At the rev-vdW-DF2 on r²SCAN+rVV10 geometries level, one Re atom on free-standing graphene with a divacancy whose 4 rim atoms are replaced by N (remark: the same calculation in r2SCAN+rVV10 missed its lab check) shows a ΔE at the most stable site, relative to an adatom on the defect-free sheet of -6.87 eV and a relative energy of the pass-through transition state (zero: adatom on pristine sheet) of -6.78 eV.
At the DFT (r2SCAN) level, rs-AlN with 50 cation% In (fully relaxed, single Al24In24N48 SQS) (remark: the same calculation in r2SCAN+rVV10 missed its lab check) shows a total energy difference with respect to the wurtzite phase of 569.3 meV per formula unit.